Calculated properties

[r²SCAN] indium aluminum telluride (InAlTe3) [Cc]: electronic contribution to the dielectric constant from r2SCAN = 8.02
[r2SCAN+rVV10] cotunnite-type strontium hydride [Pnma]: pressure derivative of the average refractive index (dn/dP) = 7.75 10⁻³ per GPa, largest stress-optical coefficient = 4.14 per TPa, max. AOFM for longitudinal acoustic waves = 2.77 10⁻¹⁵ s³/kg, maximum n⁷p²/(ρv) for Brillouin scattering = 113 10⁻⁹ m² s/kg
[r²SCAN] CaZn2N2 [P-3m1]: crystal density = 5.38 g/cc
[HSE06, of the electrons alone, at long wavelengths] Ti(SeO3)2 [Pa-3]: optical birefringence = 0.000, refractive index (RI) = 1.931